Cs2NaSiSe in P-42m, No. 111 by r2SCAN+rVV10 -> density 3.67 g/cm³, energy above competing phases 51 meV/atom, cohesive energy 2.87 eV/atom
TlGa25SbAs25 in R3, No. 146 by r2SCAN meta-GGA -> Fröhlich coupling α of the electrons 0.050, binding of the electrons' large polaron 1.7 meV, mass of the electrons' large polaron 0.046 mₑ, Fröhlich coupling α of the holes 0.15, binding of the holes' large polaron 4.9 meV, mass of the holes' large polaron 0.407 mₑ
SrTa6O16 in Amm2 by r2SCAN meta-GGA -> density 8.01 g/cm³, energy above competing phases 14 meV/atom, cohesive energy 7.30 eV/atom
Hf2Nb5C5 in P-1, No. 2 by r2SCAN meta-GGA -> density 9.17 g/cm³, energy above competing phases 42 meV/atom, cohesive energy 7.65 eV/atom, states at Fermi level 0.42 per eV per atom
ScZr2VN4 in I4/mmm, No. 139, compare: mixture by RPBE against the same mixture relaxed again -> energy in RPBE above the mixture of its competing phases 78 meV per atom
magnesium dodecahydrododecaborate (MgB12H12) in R3, No. 146 by r2SCAN meta-GGA -> volume 9 Å³ per atom
KCu4Au4 in Cmmm by r2SCAN+rVV10 -> density 11.04 g/cm³, energy above competing phases 107 meV/atom, cohesive energy 3.66 eV/atom, states at Fermi level 0.30 per eV per atom
calcium-ferrite-type CaGa2O4 in Pnma, No. 62 by HSE06 hybrid DFT -> formation energy -2.3 eV per atom
V3Re2Os2Al in I4/mmm, No. 139 by r2SCAN meta-GGA -> net magnetic moment 0.0 μB per atom
Sr18Ni9O35 in Immm, No. 71 by r2SCAN meta-GGA -> density 5.53 g/cm³, energy above competing phases 42 meV/atom, cohesive energy 5.02 eV/atom, states at Fermi level 0.26 per eV per atom
PbV2O7 in Pa-3, No. 205 by r2SCAN+U -> shear modulus 21 GPa, Young's modulus 56 GPa
Zr5TiGeN2Te in Pmmn, No. 59 by GGA-PBEsol -> bulk modulus 160 GPa